6R-TaS2 in R3m, neutral S vacancy (site 3 of 4), 24-atom cell, S-rich; vdW-DF (remark: doubtful: it includes the strain energy of another functional's geometry); energy of formation 3.2 eV
Al₆AgAuLa₂ in Cmm2, No. 35, Al-site Pb (PbAl) (next to 1 Ag and 4 Al), sublattice concentration 1/18; RPBE; density of states N(E) averaged over approximately EF ± 0.4 eV 0.274 states/eV per atom
Al₃ZnC₃ in R3m, No. 160; PET-OMat-S (machine-learned potential); average volume per atom 12 Å³ per atom
BeS2 in Cccm, Lu substituting for Be, under +4.5% of biaxial strain in the (001) plane, 12.5% Lu; PBEsol; lattice parameter along the a axis 5.630 Å; b-axis length 7.823 Å; lattice parameter c 6.136 Å; ⟨dNN⟩ (dopant site, 4-fold coordination) 2.541 Å; relative change in volume per atom 3.554 %
WMo2Si6 in C222; PET-OMAD-S+D3(BJ) (machine-learned potential); average volume per atom 13 Å³ per atom
Zr2GeSiO8 in P-4m2, neutral O vacancy (next to 1 Ge and 1 Zr), 24-atom cell, from the pure elements; MACE-MPA-0 (machine-learned potential); energy of formation 4.4 eV
double perovskite WZnBa₂O₆, neutral Zn vacancy (VZn), simulation box of 40 atoms; PBEsol (remark: doubtful: the moment doesn't fit the electron count, so bands are partly filled on this k-mesh); net magnetic moment of the simulation cell (spin only) 1.891 μB; max. atomic spin moment ms 0.141 μB
rutile SnO₂ in P4₂/mnm, No. 136, (100) surface plane, 9.5-Å-thick slab; rigid-ion Morse (force field); surface formation energy 2.2 J/m²